Computed values

LAK on r2SCAN geometries run on gallium zinc oxide (amorphous, 5 Ga per 1 Zn), Ga atom (bonded to 4 O at 1.82 to 1.89 Å) (the higher in coupling of 2 such), melt-quench model no. 7, without defects (remark: such values missed their lab check; a learned potential made the glass) finished: C_Q(⁷¹Ga) = 18.9 MHz
DFT (r2SCAN) run on amorphous Ga-Zn oxide (Ga:Zn = 1:5), Ga atom (bonded to 4 O; 3.68 Å from the defect) at an O vacancy holding one H (charge -1; as H on metal; the missing O was bonded to 1 Ga and 3 Zn; nearest metals Ga at 1.6 Å, Zn at 1.8 Å, Zn at 2.1 Å, Zn at 2.7 Å and Ga at 3.2 Å) (remark: such values missed their lab check; a learned potential made the glass; metals trap two of the electrons, and in HSE06 such forms are almost never as stable as charge +1) finished: C_Q(⁷¹Ga) = -11.3 MHz, quadrupolar asymmetry = 0.40
r2SCAN with semicore states run on indium gallium oxide (amorphous, 1 In per 2 Ga), Ga atom (bonded to 4 O at 1.82 to 1.89 Å), melt-quench model no. 7, without defects (remark: such values missed their lab check; a learned potential made the glass) finished: C_Q(⁷¹Ga) = -15.8 MHz
LAK on r2SCAN geometries run on amorphous indium gallium zinc oxide with an atomic ratio of In:Ga:Zn = 1:4:1, Ga atom (bonded to 4 O; 2.32 Å from the defect) at interstitial H (charge +1; as a hydroxyl; nearest metals Ga at 2.3 Å, Ga at 2.6 Å, In at 2.7 Å, Zn at 3.0 Å and Ga at 3.2 Å) (remark: such values missed their lab check; a learned potential made the glass) finished: C_Q(⁷¹Ga) = -10.6 MHz